First-principles data

compound; case; theory; remark; Hf 4f7/2 binding energy shift relative to the substrate peak [eV]; initial-state Hf 4f7/2 chemical shift referenced to the substrate signal [eV]; final-state (screening) contribution to the Hf 4f7/2 binding energy shift from the substrate line [eV]
non-crystalline HfO₂ carrying 6.7 OH per nm² of surface; "Hf atom (in C12H33HfN4; bonded to 4 N, and to 2 O of the surface) of reacted Hf(NEtMe)4 (turned into C12H33HfN4 (with H from the slab, on O)), areal coverage of 0.42 per square nanometer"; r2SCAN ΔSCF on r2SCAN+rVV10 geometries; "its lab check passed, but had no case like this; one small patch, and a learned potential made the glass; other products may be lower; less sure for a transition metal in a compound"; -0.82; -0.87; 0.05